First-principles data

With r2SCAN+D3(BJ), we obtain for PdHCl6 (C2/m) a density of states within about 0.2 eV of the Fermi level of 1.270 states/eV per atom.